| Compound | Space group | System | Method | Remark | Result |
|---|---|---|---|---|---|
| 4H-SiC | P6_3mc, hexagonal | Be incorporated on the C sublattice, at the k site of the C sublattice, magnetization 0 μB (charge state +2) and 1 μB (charge state +1), metastable geometry in charge state +1 | HISS | it has rearranged away from the named sites; one charge is never the lowest (negative U); such values missed their lab check | Eem for electron capture at q = +2 (vertical, if radiative) 1.38 eV; E_abs for electron photoemission to the conduction band from q = +1 (vertical) 2.48 eV; Eem for hole capture at q = +1 (vertical, if radiative) 1.20 eV; vertical absorption energy for exciting a valence band electron to the defect at charge +2 2.30 eV |
| a 3-layer stack of MoSe2 in AbA BaB AbA stacking | - | sites lettered from the bottom, anions in capitals | DFT (LDA) | not checked against measurements | difference in mean electrostatic potential at the atomic sites (layer 2 minus layer 1, counted from the bottom) 13.6 mV; difference in mean electrostatic potential at the atomic sites (layer 3 minus layer 2, counted from the bottom) -13.6 mV |